Simulation summary

Task: estimate the PBEsol+SOC result for Nb2WMo2 intermetallic (I4/mmm).
Answer: computed band gap 0.0 eV

Q: What does HSE03+SOC give for Ta9Sn2Pb (C2/m) (-1.2% biaxial strain in the (100) plane)?
A: The computed band gap is 0.0 eV.

Task: estimate the HSE06 hybrid DFT result for Ti5Pd (Cmmm) (+2% uniaxial strain along [100]).
Answer: computed band gap 0.0 eV

Task: estimate the HISS result for HfZrZnAg intermetallic (P4mm).
Answer: computed band gap 0.0 eV

Q: What does HISS give for Al4BNP4 (R3m)?
A: The computed band gap is 1.6 eV.

Task: estimate the M06 result for K2CdSiS3Te (Cm) (at the lattice parameters of Ag2CdSiS3Te).
Answer: computed band gap 2.8 eV

Task: estimate the optB88-vdW result for Rh3Cu6InSn2 intermetallic (C2/m) (shear strain of +1.5% between the [010] and [100] directions).
Answer: computed band gap 0.0 eV

Q: What does DFT-LDA give for Cd5ZnS5Se (P3m1)?
A: The computed band gap is 1.0 eV.